First-principles data

Within r2SCAN meta-GGA, the Σ3 (77-5)/(-1 -1 11) [1-10] asymmetric tilt grain boundary in gold, fcc phase is found to have a shortest Au-Au distance of 2.77 Å.